Simulation summary

According to PBE+D3(BJ), Se$_{6}$Sn$_{2}$V in P$\bar{3}$m1 (shear strain of +2.25% between the [1$\bar{1}$00] and [0001] directions) has a mean distance to the nearest neighbour of 2.651 Å, a shortest distance from Se to its first shell of neighbours of 2.556 Å and a longest distance from Se to its first shell of neighbours of 2.711 Å.